DFT results

Ge$_3$Si (space group P$\bar{4}$m2) was studied in PBEsol, where its Debye temperature Θ$_D$ from the average sound velocity equals 398.1 K. GaBAsSb (space group R3m) was studied in PBE (remark: without LO-TO splitting), where its highest optical phonon frequency at Γ equals 695 1/cm.